## Mg4IrGe [C2/c]
r2SCAN results
states at the Fermi level: 0.54 per eV per atom

## BaCaRu2Si2 [P4mm]
r2SCAN results
states at the Fermi level: 0.49 per eV per atom

## ScCoP [P21/m]
r2SCAN results
states at the Fermi level: 0.38 per eV per atom

## Sc3Se3S [I4_132]
r2SCAN results
states at the Fermi level: 0.42 per eV per atom

## FeCo3Zn2 [Cmmm]
r2SCAN results
states at the Fermi level: 0.63 per eV per atom

## V6W5Mo [Immm]
r2SCAN results
states at the Fermi level: 0.80 per eV per atom

## SrAt3 [P2_1/m]
r2SCAN+rVV10 results
states at the Fermi level: 0.11 per eV per atom

## Y2PTe [R3m]
r2SCAN+rVV10 results
states at the Fermi level: 0.49 per eV per atom

## La2Zn2Ga [C2/m]
r2SCAN results
states at the Fermi level: 0.70 per eV per atom

## KAmPo2 [R-3m]
r2SCAN+rVV10 results
states at the Fermi level: 0.82 per eV per atom

## MgPtZn [P-62m]
r2SCAN results
states at the Fermi level: 0.29 per eV per atom

## Ti3V3N [Fd-3m]
r2SCAN results
states at the Fermi level: 1.10 per eV per atom

## Sc2Mo [P4/nmm]
r2SCAN results
states at the Fermi level: 0.76 per eV per atom

## PdIrTeO6 [P-31c]
r2SCAN results
states at the Fermi level: 0.34 per eV per atom

## Co6RhIr [P-6m2]
r2SCAN results
states at the Fermi level: 0.72 per eV per atom

## Ti3MnPd2Al3 [P-62m]
r2SCAN results
states at the Fermi level: 0.64 per eV per atom

## Ca8SnBi5 [I-4]
r2SCAN+rVV10 results
states at the Fermi level: 0.12 per eV per atom

## Gd16Ir4In4O [F-43m]
r2SCAN results
states at the Fermi level: 0.62 per eV per atom

## TaFe2 [P6_3/mmc]
r2SCAN results
states at the Fermi level: 0.84 per eV per atom

## Nb2Rh9Ga [P4/mmm]
r2SCAN results
states at the Fermi level: 0.64 per eV per atom

## La2Pd4Ge3Si [P-4m2]
r2SCAN results
states at the Fermi level: 0.52 per eV per atom

## SrAg2In [P63/mmc]
r2SCAN results
states at the Fermi level: 0.43 per eV per atom

## MnNi6In [P4/mmm]
r2SCAN results
states at the Fermi level: 0.55 per eV per atom

## CaPdCu4 [F-43m]
r2SCAN results
states at the Fermi level: 0.26 per eV per atom